1. K2Na3InO4 in Pnnm, no. 58: r²SCAN + spin-orbit coupling electronic band gap at the r2SCAN+SOC level 2.59 eV
2. K2NaIrH6 in Fm-3m, no. 225: r²SCAN + spin-orbit coupling electronic band gap at the r2SCAN+SOC level 2.60 eV
3. SnSe in I4mm: r²SCAN + spin-orbit coupling electronic band gap at the r2SCAN+SOC level 0.00 eV; vs experimental value: SnSe (Pnma): band gap 0.9 eV (indirect)
4. Sr2(NO3)(OH)3 in P-62m, no. 189: r²SCAN + spin-orbit coupling electronic band gap at the r2SCAN+SOC level 3.37 eV
5. Li2TlBr3 in P-4m2, no. 115: r²SCAN + spin-orbit coupling electronic band gap at the r2SCAN+SOC level 3.31 eV
6. Sr2LaInTe4 in P2/m, no. 10: r²SCAN + spin-orbit coupling electronic band gap at the r2SCAN+SOC level 0.16 eV
7. BaCa2BiAs in P4mm: r²SCAN + spin-orbit coupling electronic band gap at the r2SCAN+SOC level 1.36 eV
8. CuInAt4 in I-4, no. 82: r²SCAN + spin-orbit coupling electronic band gap at the r2SCAN+SOC level 0.40 eV
9. K2GeS6O21 in P-3, no. 147: r²SCAN + spin-orbit coupling electronic band gap at the r2SCAN+SOC level 4.96 eV
10. Cs5In(P2Se6)2 in P42/m, no. 84: r²SCAN + spin-orbit coupling electronic band gap at the r2SCAN+SOC level 1.55 eV
11. Rb3Ca2CdF9 in P-3m1, no. 164: r²SCAN + spin-orbit coupling electronic band gap at the r2SCAN+SOC level 6.19 eV
12. C12H12O7 in P-1, no. 2: r²SCAN + spin-orbit coupling electronic band gap at the r2SCAN+SOC level 3.34 eV
13. Mg3PtO2(BO3)2 in C2/m, no. 12: r²SCAN + spin-orbit coupling electronic band gap at the r2SCAN+SOC level 2.80 eV
14. K3Na(SO4)2 in P-3m1: r²SCAN + spin-orbit coupling electronic band gap at the r2SCAN+SOC level 6.36 eV
15. ZnBeSe2 in Cm, no. 8: r²SCAN + spin-orbit coupling electronic band gap at the r2SCAN+SOC level 2.92 eV
16. Bi8Ti4O21 in C2, no. 5: r²SCAN + spin-orbit coupling electronic band gap at the r2SCAN+SOC level 1.90 eV
17. K2Sr3I8 in C2/m: r²SCAN + spin-orbit coupling electronic band gap at the r2SCAN+SOC level 4.43 eV
18. LiAuF6 in R-3: r²SCAN + spin-orbit coupling electronic band gap at the r2SCAN+SOC level 2.63 eV
19. MgCd2As2 in P-3m1, no. 164: r²SCAN + spin-orbit coupling electronic band gap at the r2SCAN+SOC level 0.34 eV
20. PaOSI in R3m: r²SCAN + spin-orbit coupling electronic band gap at the r2SCAN+SOC level 0.47 eV
21. AgHgS in C2/m, no. 12: r²SCAN + spin-orbit coupling electronic band gap at the r2SCAN+SOC level 1.12 eV
22. La(SeO3)Cl in Pnma: r²SCAN + spin-orbit coupling electronic band gap at the r2SCAN+SOC level 5.02 eV
23. C22H16N2 in P-1: r²SCAN + spin-orbit coupling electronic band gap at the r2SCAN+SOC level 2.39 eV
24. C10H10Li2O8S2 in P21/c, no. 14: r²SCAN + spin-orbit coupling electronic band gap at the r2SCAN+SOC level 3.14 eV